MgOF (space group C2/m); PBEsol; lowest optical phonon at the zone centre (negative if imaginary) 193.3 cm⁻¹
Be4CdTe5 (space group I-4m2), uniaxial [001] strain of +1.6%, laterally clamped; r2SCAN; lowest optical phonon at the zone centre (negative if imaginary) 41.39 cm⁻¹
ScNi4Cu (space group F-43m), at 6 GPa; r2SCAN; lowest optical phonon at the zone centre (negative if imaginary) 125.2 cm⁻¹
GeBi4STe6 (space group P-3m1); rVV10; lowest optical phonon at the zone centre (negative if imaginary) 14.94 cm⁻¹
Ge2In2STe4 (space group P-3m1), on the lattice of Sn2In2STe4; r²SCAN+rVV10; lowest optical phonon at the zone centre (negative if imaginary) -146.1 cm⁻¹
CdHgZn2Se4 (space group Cm); r2SCAN; lowest optical phonon at the zone centre (negative if imaginary) 23.49 cm⁻¹
PtGaGe (space group F-43m); vdW-DF3-opt2; lowest optical phonon at the zone centre (negative if imaginary) 156.4 cm⁻¹
Mg2YPd3 (space group P4/mmm); PBEsol; lowest optical phonon at the zone centre (negative if imaginary) 79.57 cm⁻¹; resistivity from phonons at 300 K (in the basal plane) 10.78 μΩ cm; resistivity from phonons at 300 K (along c) 8.667 μΩ cm; electron-phonon coupling constant λ 0.316; electrons' mean free path at 300 K 12.23 nm
α-PbO, -0.8% strain applied along the [100] axis; rVV10; lowest optical phonon at the zone centre (negative if imaginary) 81.12 cm⁻¹
SrNiZnAl2 (space group I4mm); PBEsol; lowest optical phonon at the zone centre (negative if imaginary) 119.5 cm⁻¹
In3Ga2P4As (space group Imm2), -0.5% (001) biaxial strain; SevenNet-0 (machine-learned potential); lowest optical phonon at the zone centre (negative if imaginary) 47.77 cm⁻¹
CsKTiF6 (space group P312); r2SCAN; lowest optical phonon at the zone centre (negative if imaginary) -29.41 cm⁻¹; mean electronic relative permittivity 1.952; long-wavelength refractive index (mean over directions) 1.397; birefringence (extraordinary less ordinary index) -0.019
Ti2TaAlC2 (space group P63mc); PET-OMat-S (machine-learned potential); lowest optical phonon at the zone centre (negative if imaginary) 55.65 cm⁻¹
SiHF3 (space group Cmc21); rVV10; lowest optical phonon at the zone centre (negative if imaginary) 37.95 cm⁻¹
Sr2CoZnO2Se2 (space group P3m1), -0.5% strain applied along the [11-20] axis; HSE06 (remark: not the ground state); lowest optical phonon at the zone centre (negative if imaginary) 53.51 cm⁻¹
AgCuZnGeTe4 (space group I-4); HSE06; lowest optical phonon at the zone centre (negative if imaginary) 43.52 cm⁻¹